First-principles data

Q: What does PET-OMAD-S (machine-learned potential) give for monoclinic Mg₄TaNbN₆ (space group No. 8) (biaxially strained by +2.4% in the (100) plane)?
A: The energy relative to the unstrained structure is 8.221 meV per atom and the average of the two in-plane principal stresses (tension taken as positive) is 4.160 GPa.

Q: What does PET-OMat-S (machine-learned potential) give for cubic Mn₂FeGa (space group No. 216) (biaxially strained by -2% in the (001) plane)?
A: The energy relative to the unstrained structure is 4.627 meV per atom and the average of the two in-plane principal stresses (tension taken as positive) is -3.020 GPa.

Q: What does PET-MAD-S 1.6 (machine-learned potential) give for TaP (space group I41md) (-3.6% uniaxial strain along [001])?
A: The energy relative to the unstrained structure is 12.34 meV per atom and the uniaxial stress σ (positive in tension) is -7.448 GPa.

Task: estimate the r2SCAN meta-GGA result for rhombohedral B₂PSb (space group No. 160) (+1% [0001] uniaxial strain).
Answer: energy relative to the unstrained structure 1.419 meV per atom and uniaxial stress σ (positive in tension) 3.122 GPa